Computed values

With transition-state theory on HSE06-D3(BJ)//r2SCAN+rVV10, we obtain for the reaction O-H* + Ru(EtCp)(dmpd) → O-Ru(EtCp)* + Hdmpd (Ru(EtCp)(dmpd) = (2,4-dimethylpentadienyl)(ethylcyclopentadienyl)ruthenium) at a full inhibitor layer of butylphosphonic acid (bound by BuPO3H2 + OH* → PC4H10O3* + H2O; 0.7 per nm²) on methylated amorphous SiO₂ as a model for SiOCH, with 2.8 Si–CH₃ nm⁻² and 1.4 OH nm⁻² (1.45 nm² slab cell, gas phase at 10 Pa) (remark: not checked against measurements; from a constrained structure, not a true saddle; one patch of a glass that a learned potential made; the slab may have a lower form; the top may be a constrained point on the way into the layer; with estimated vibrations) a log10 k_fwd (k_fwd in s⁻¹, adsorbed reactant) at 250 °C of -8.1.

With transition-state theory on optB88-vdW//r2SCAN+rVV10, we obtain for the reaction aniline → NHPh* + H* (by N-H scission, opening one of the surface's Si-N bonds) on β-Si₃N₄(0001) surface with 6.0 Cl atoms and 6.0 NH groups per nm² (1.50 nm² slab cell, gas phase at 10 Pa) (remark: r2SCAN+rVV10 missed its lab check on sticking probabilities; a higher saddle may lie on the way; with estimated vibrations) a log10 k_fwd (k_fwd in s⁻¹, adsorbed reactant) at 250 °C of -15.6.